DFT results

Task: estimate the HSE result for substitutional Cd in c-Si (remark: a charge may not be stable).
Answer: lowest stable charge -2 e

Q: What does GGA-PBEsol give for the fcc Rh(111) / 1 atomic plane of rock-salt TiN(001) / fcc Rh(111) junction (bottom-to-top order, 16:11:16 commensurate interface supercell (surface cells per layer), max. strain 1.6%, layer-to-layer twist of close-packed rows 4°, then 4°, top electrode twinned with respect to the bottom one) (remark: the same calculation in r2SCAN missed its lab check; an idealized interface)?
A: The work of adhesion (between the TiN and the upper Rh) is 2.50 J/m².

Task: estimate the r²SCAN result for an O atom (bonded to 3 In and 1 Zn; 2.85 Å from the defect) at interstitial H (charge -1; as H on metal; nearest metals Zn at 1.6 Å, Zn at 1.8 Å, Ga at 2.8 Å, Ga at 3.0 Å and In at 3.1 Å) in non-crystalline InGaZnO4 formed by cooling at 3 kelvin per picosecond (remark: such values missed their lab check; a learned potential made the glass; usually not the lowest form at this charge).
Answer: quadrupole coupling C_Q of ¹⁷O 1.76 MHz and field-gradient asymmetry η 0.43

Task: estimate the r2SCAN+rVV10//rev-vdW-DF2 result for HN(CH3)2* dissociation to N(CH3)2* + H* at the (0001) surface of ruthenium (remark: the same calculation in rev-vdW-DF2 missed its lab check).
Answer: activation barrier from the adsorbed reactant 1.20 eV and energy of the transition state relative to the gas-phase reactant -0.41 eV

Q: What does HSE give for a F substitutional on O in m-HfO2 (charge 0, spin 1/2, on the O site with 3 Hf at a mean 2.08 Å, about C1 symmetry, nucleus: Hf with 7 O at 2.06 to 2.28 Å, 3.27 Å from the atom with the most spin) (remark: hardly checked against measurements for such a metal; the orbital term is left out, and may be large; the isotropic part lacks core polarization)?
A: The principal ¹⁷⁷Hf hyperfine value (smallest in size) is -1.89 MHz, the principal ¹⁷⁷Hf hyperfine value (middle in size) is -7.80 MHz and the principal ¹⁷⁷Hf hyperfine value (largest in size) is -9.97 MHz.

Q: What does r2SCAN with a full core hole give for an O atom (neighbours Ga at 1.88 Å (which has 4 O), Zn at 1.94 Å (4 O), Ga at 2.07 Å (5 O)) in amorphous In-Ga-Zn-O (In:Ga:Zn = 3:1:2) (no defects, quench #4, broadening = 1 eV, energy calibrated to expt. ZnO peak) (remark: such values missed their lab check; a learned potential made the glass)?
A: The onset of the O K-edge absorption (where the cross-section reaches 0.25 Mb) is 532.17 eV, the centroid of the O K-edge absorption (over 528 to 548 eV) is 538.60 eV, the peak energy of the O K-edge absorption (1st of 4 peaks) is 534.8 eV, the peak energy of the O K-edge absorption (2nd of 4 peaks) is 538.4 eV, the peak energy of the O K-edge absorption (3rd of 4 peaks) is 543.0 eV and the peak energy of the O K-edge absorption (4th of 4 peaks) is 546.0 eV.

Q: What does RPBE at r2SCAN's lattice give for a Ca substitutional on Al paired with interstitial H in corundum (Al2O3) (charge +2, C1 symmetry, local vibrational mode: the 2nd highest of 2, a bend or wag of H across its bond to O)?
A: The harmonic wavenumber is 1223 cm-1.

Q: What does LC-ωPBE-D3(BJ)/SMD//B3LYP-D4 with no outer waters give for the aqueous conversion of [Zn(C2HO4)(H2O)4]⁺ (octahedral, singlet, ligand bound by 2 carboxyl O, protonated at carboxyl O) to [Zn(C2HO4)(H2O)3]⁺ (trigonal bipyramidal, singlet, ligand bound by 2 carboxyl O, protonated at carboxyl O) (balanced by liquid water; ligand, in any protonation state: oxalate) (remark: not checked against measurements)?
A: The standard Gibbs energy change at 25 °C is 5.5 kJ/mol.

Task: estimate the PBEsol (partly with r2SCAN force constants) + T-matrix and Boltzmann transport result for an As substitutional on N in wurtzite GaN in P63mc, No. 186 (charge q = 0, n_def = 1×10²⁰ cm⁻³) (remark: the same calculation in r2SCAN missed its lab check).
Answer: lattice thermal conductivity at 300 K (perpendicular to c) 117 W/(m K) and lattice thermal conductivity at 300 K (along c) 117 W/(m K)

Task: estimate the r2SCAN+rVV10//rev-vdW-DF2 result for *SiF3 → *SiF2 + *F on Mo3Si(110) (Si-terminated) (remark: the same calculation in rev-vdW-DF2 missed its lab check).
Answer: activation barrier from the adsorbed reactant 0.52 eV

Q: What does r2SCAN on r2SCAN+rVV10 geometries give for a surface Ga atom (bonded to 4 O; 3.4 Å below the surface's top heavy atom; one of 4 alike) of hydroxylated (010) surface of β-Ga2O3 with OH densities of 5.8 nm⁻² (terminal) and 5.8 nm⁻² (bridging)?
A: The Bader charge of Ga (ground state) is 1.91 e and the Bader charge of Ga (with the core hole, counting its charge) is 2.32 e.

Q: What does B2GP-PLYP-D3(BJ)//ωB97X-D3(BJ) give for electron-impact ion-pair formation from gas-phase NbF4Cl giving NbF4⁺ and Cl⁻ (remark: not checked against measurements)?
A: The thermochemical threshold energy at 0 K is 8.29 eV.